Within r2SCAN+rVV10, the band of the scissor of NH2 bonded to Mo (one mode per cell) at the reacting site after the step O-MoOCl3* + NH3 → O-MoOCl2(NH2)* + HCl (earlier: MoOCl4 binds at O-H and loses Cl as HCl) on hydroxylated α-cristobalite SiO2(101) (single silanols, 4.9 OH/nm²) (1.6 nm² per periodic cell) (remark: not checked against measurements; the product may have lower forms) is found to have an IIR per cell (E ⊥ surface) of 0.0 km/mol.